{"compound": "ZrW3O8", "space_group": "No. 1", "method": "PET-MAD-S 1.6 (machine-learned potential)", "remark": "without LO-TO splitting", "highest zone-center phonon [cm-1]": 733}